CaYCu₂Ga₄ in Amm2 by r²SCAN => electrical resistivity at 300 K 24 uOhm cm
YNiAs in P-6m2 by GGA-PBEsol => electrical resistivity at 300 K 26 uOhm cm
TaW₂ in Cmme by r²SCAN => electrical resistivity at 300 K 9 uOhm cm
TiAlCu₂ in P4/nmm by GGA-PBEsol => electrical resistivity at 300 K 19 uOhm cm
V₆CN₂ in P-31m, at the lattice parameters of Ta₆CN₂ by r²SCAN (remark: doubtful) => electrical resistivity at 300 K 151 uOhm cm
TiGa₂Al in I-4m2, at the lattice parameters of ZrGa₂Al by r²SCAN => electrical resistivity at 300 K 16 uOhm cm
ScRhPt2 in P4/mmm, on the lattice of ScRhAu2 by GGA-PBEsol => electrical resistivity at 300 K 16 uOhm cm
NiGaSb in R-3m by GGA-PBEsol => electrical resistivity at 300 K 15 uOhm cm
Pt₂Cd in P-3m1 by r²SCAN => electrical resistivity at 300 K 7 uOhm cm
Ta₅Mo₂ in R-3m by GGA-PBEsol => electrical resistivity at 300 K 14 uOhm cm
ZrRuAg2 in I4/mmm by GGA-PBEsol => electrical resistivity at 300 K 19 uOhm cm
ZrRuCoP₂ in I-4m2 by GGA-PBEsol => electrical resistivity at 300 K 26 uOhm cm